DFT results

| Compound | Space group | Case | Method | Remark | Workfunction [eV] |
|---|---|---|---|---|---|
| InTeS2 | R-3m | (11-20) surface plane, film thickness 5.7 Å | r²SCAN+D3(BJ)-ATM | - | 4.40 |
| Ba2IrPdIn4 | Amm2 | (110) surface, 9.8 Å film | r2SCAN | - | 3.23 |
| Sc6GeTe5 | C2/m | (010) surface, 6.1 Å film | HSEsol | - | 3.25 |
| Rh7Pt2 | P-31m | (0001) surface plane, film thickness 19.8 Å | r2SCAN | - | 5.22 |
| Ca2Pd6Sb3 | P-62m | (10-10) surface plane, film thickness 13.2 Å | r2SCAN | - | 3.96 |
| TiCu2Ga | Fm-3m | (110) surface, 6.3 Å film | HSE06 | - | 4.63 |
| Ti4Fe5Ga | P4/mmm | (101) surface plane, film thickness 8.6 Å | r2SCAN | doubtful | 3.82 |
| Ca3PdIn3Sn2 | P-62m | (10-10) surface plane, film thickness 13.1 Å | HSE03 | - | 3.47 |
| Ba5CaMg4 | P4/mmm | (101) surface plane, film thickness 16.7 Å | HSE06 | - | 2.67 |
| La2Cu3Si | P63/mmc | (10-10) surface plane, film thickness 14.3 Å | r²SCAN+rVV10 | - | 2.61 |
| Li2CdSb | Fm-3m | (110) surface plane, film thickness 7.1 Å | r2SCAN | - | 3.89 |
| MnFe4Al3 | P4/mmm | (110) surface plane, film thickness 4.0 Å | r2SCAN | doubtful | 4.29 |